Simulation summary

a mean-field microkinetic model on r2SCAN+rVV10//rev-vdW-DF2 (worse than guessing on published processes) run on TiSi₂ thermal ALD recipe (first pulse: TiCl₄, second pulse: SiCl₄, third pulse: H₂, substrate: Si-terminated C54-TiSi₂(111)), doses: 10 Pa for 2 s then 100 Pa for 10 s then 100 Pa for 10 s, with 5 s purges (remark: this model missed its lab check; saturation is unsure, as dense layers rebuild the surface; no growth of TiSi2; that may be false, as this functional puts deposition too far uphill) finished: net Si growth per cycle (100 °C) = 0.00 atoms/nm², net Ti growth per cycle (100 °C) = 0.00 atoms/nm², net Si growth per cycle (200 °C) = 0.00 atoms/nm², net Ti growth per cycle (200 °C) = 0.00 atoms/nm², net Si growth per cycle (300 °C) = -0.0062 atoms/nm², net Ti growth per cycle (300 °C) = 0.00 atoms/nm²